First-principles data

| compound | case | method | remark | result |
|---|---|---|---|---|
| free-standing HfO2 slab (parent phase: polar orthorhombic Pca21, orientation: (100), cation layers: 6) | polar axis c, 1×2 cell, bare, doped with 1 La for Hf and 1 interstitial H per 51 Å² cell, dopants in the second cation layer | one-shot HSE06 on r2SCAN+rVV10 orbitals and geometries | not checked against measurements; includes a lasting rearrangement of the host; includes a move of the H to the surface; the k-mesh can miss a band edge | ionisation energy at the face closer to the dopants 7.60 eV; E_vac − E_VBM at the far surface 8.45 eV; electron affinity of the surface near the dopants 2.21 eV; electron affinity of the far surface 3.06 eV; theoretical energy gap (counting any surface states) 5.39 eV |
| layered hexagonal polymorph of GaN (kept unbuckled) containing 2.08% magnesium in its cation sublattice and 2.08% oxygen in its anion sublattice | 0 GPa, Ga47MgN47O quasirandom supercell, single configuration | LDA | not checked against measurements | ΔE vs. wurtzite (B4) 464.7 meV per formula unit |
| amorphous In-Ga-Zn oxide (In:Ga:Zn = 2:1:3) | O atom (bonded to 2 In and 2 Zn; 2.98 Å from the defect) at an O vacancy (charge +2; the missing O was bonded to 2 In, 1 Ga and 1 Zn; nearest metals In at 2.4 Å, In at 2.5 Å, Zn at 2.6 Å, Ga at 2.8 Å and Zn at 2.9 Å) | HSE06 on r2SCAN geometries | such values missed their lab check; a learned potential made the glass | C_Q (e²qQ/h) of ¹⁷O -3.22 MHz |
| atomic Cl adsorbed on TiN(111), with a full layer of O in the places of the next N, and H on one O in three | θ = 1.08 nm⁻² | RPA@PBEsol//r2SCAN+rVV10 | not checked against measurements; an idealized termination; a bond of the surface opens | adsorption energy E_ads (negative = exothermic) -2.16 eV |